Calculated properties

According to DFT-r2SCAN, delafossite CuCrO₂ has a density of 5.66 g/cm³, an energy above competing phases of -47 meV/atom and a cohesive energy of 5.03 eV/atom.